We ran r2SCAN on orthorhombic HfSi₄Ti₂W (Pmm2, #25) (at 6 GPa) and found that its longest distance from Ti to its first shell of neighbours is 3.021 Å and its change in volume is -3.631 %.

When orthorhombic Ga₃Ti₂Zn (Cmmm, #65) (uniaxially strained by -1% along [100]) is calculated with r2SCAN, the longest distance from Ti to its first shell of neighbours is 2.914 Å and the mean transverse strain is 0.277 %.

When orthorhombic CMo₂NTi₂ (Imm2, #44) ((100) in-plane biaxial strain of -3%) is calculated with r2SCAN, the longest distance from Ti to its first shell of neighbours is 2.152 Å and the strain normal to the (100) plane is 2.959 %.

We ran r2SCAN on Ti4BC (Imma) (at 16 GPa) and found that its longest distance from Ti to its first shell of neighbours is 2.124 Å and its change in volume is -9.656 %.

We ran r2SCAN on monoclinic C₅STi₆ (C2/m, #12) (at 9 GPa) and found that its longest distance from Ti to its first shell of neighbours is 2.342 Å and its change in volume is -3.588 %.

We ran r2SCAN on Ti3Ru3IrPt2Sn3 (Imm2) (+0.75% uniaxial strain along [100]) and found that its longest distance from Ti to its first shell of neighbours is 2.957 Å and its mean transverse strain is -0.270 %.

When orthorhombic CaO₄Ti₂ (Cmcm, #63) ((001) in-plane biaxial strain of -0.5%) is calculated with r2SCAN, the longest distance from Ti to its first shell of neighbours is 2.112 Å and the strain normal to the (001) plane is 0.401 %.

When orthorhombic Ga₂Ti (Cmmm, #65) (uniaxially strained by +2.4% along [010]) is calculated with r2SCAN, the longest distance from Ti to its first shell of neighbours is 3.116 Å and the mean transverse strain is -0.548 %.

When orthorhombic S₈Ti₅Zr (Cmmm, #65) (uniaxially strained by -1.5% along [001]) is calculated with r2SCAN, the longest distance from Ti to its first shell of neighbours is 2.505 Å and the mean transverse strain is 0.451 %.

When Ti3MoSi4 (Pmmm) (+3% biaxial strain in the (001) plane) is calculated with r2SCAN, the longest distance from Ti to its first shell of neighbours is 2.903 Å and the strain normal to the (001) plane is -2.666 %.

We ran HSE06+D3 on monoclinic PtS₈TiZr₂ (P2/m, #10) (uniaxially strained by +1.2% along [010]) and found that its longest distance from Ti to its first shell of neighbours is 2.458 Å and its mean transverse strain is -0.228 %.

When monoclinic TaTiW₄ (C2/m, #12) (uniaxially strained by -0.8% along [010]) is calculated with r2SCAN, the longest distance from Ti to its first shell of neighbours is 2.792 Å and the mean transverse strain is 0.228 %.

When triclinic Te₄Ti₂V (P1̄, #2) ((001) in-plane biaxial strain of +2.4%) is calculated with PBEsol, the longest distance from Ti to its first shell of neighbours is 2.938 Å and the strain normal to the (001) plane is -2.257 %.

We ran r2SCAN on monoclinic C₂N₅Ti₆Zr (Cm, #8) (uniaxially strained by -2% along [010]) and found that its longest distance from Ti to its first shell of neighbours is 2.279 Å and its mean transverse strain is 0.413 %.

We ran r2SCAN on orthorhombic TiV₂W (Immm, #71) ((100) in-plane biaxial strain of -1%) and found that its longest distance from Ti to its first shell of neighbours is 3.127 Å and its strain normal to the (100) plane is 0.938 %.

We ran r2SCAN on monoclinic Hf₂N₄TiZr (C2/m, #12) ((100) in-plane biaxial strain of -1.5%) and found that its longest distance from Ti to its first shell of neighbours is 2.228 Å and its strain normal to the (100) plane is 1.201 %.